Computed values

When orthorhombic MgZnO2 (Pmc2₁) doped with Sb at 3.12% of the Mg sites, i.e. 6.6×10²⁰ Sb per cm³ (ordered alloy phase, periodic dopants in the neutral charge state, undoped r2SCAN lattice vectors, spin-orbit effects omitted) is calculated with LAK on r²SCAN geometries (remark: not checked against measurements), the mean energy of the Sb p level in the conduction band (above the valence band edge) is 4.38 eV, the bottom of the Sb p level in the conduction band (above the valence band edge) is 4.04 eV, the top of the Sb p level in the conduction band (above the valence band edge) is 4.95 eV, the filling of the Sb p level in the conduction band is 0.0 % and the share on Sb of the Sb p level in the conduction band is 33 %.